DFT results

Crystal, System, Method, Atomic-sphere magnetic moment of the SiH group at t = 7.88 fs [Bohr magnetons], Atomic-sphere magnetic moment of the SiH group at t = 15.02 fs [Bohr magnetons], Atomic-sphere magnetic moment of the SiH group at t = 24.85 fs [Bohr magnetons], Atomic-sphere magnetic moment of the SiH group at t = 37.5 fs [Bohr magnetons], Atomic-sphere magnetic moment of the SiH group at t = 52.21 fs [Bohr magnetons], Atomic-sphere magnetic moment of the SiH group at t = 71.81 fs [Bohr magnetons]
"Si(111), with one H on each top Si atom", "recoil ejection of SiH from the surface, kick 25° from the outward normal at a random open azimuth to the group SiH as a whole, which has 3 Si-Si bonds to the surface and whose Si lies 1.50 Å below the highest atom, 1.15 nm² cell at 0 K, one trajectory after a recoil of 10.03 eV", r²SCAN molecular dynamics, 0.00, 0.00, 0.07, 0.03, 0.06, 0.23